Formula & Space group & Functional & Remark & Debye temperature from elastic constants [K] \\
\hline
TaRh$_{2}$Zn & #123 & vdW-DF2 & - & 240.3 \\
BeCdHgTe$_{3}$ & #156 & PBEsol & - & 174.8 \\
TiIn$_{3}$ & #139 & HISS & - & 296.3 \\
ZrPt2Ag & I4/mmm & HSE06 & - & 311.1 \\
MgZnSeTe & #160 & PBEsol & - & 222.5 \\
BaSrS$_{2}$O$_{6}$ & #148 & HSE06 & - & 262.5 \\
CsLiZrF$_{6}$ & #149 & HSE06 & - & 212.9 \\
SnBi$_{3}$ & #25 & PBEsol & - & 97.48 \\
HfAuIn & #63 & PET-MAD-S 1.6 (machine-learned potential) & - & 138.6 \\
Cs$_{5}$CuAs$_{2}$ & #166 & PBEsol & - & 114.1 \\
Ga$_{2}$AsPSe$_{6}$Te$_{2}$ & #1 & PET-MAD-S 1.6 (machine-learned potential) & doubtful: it relaxed to a cell whose proportions differ from the given one's by over 8% & 171.7 \\
SrNiSeO$_{6}$ & #149 & PBEsol & - & 492.9 \\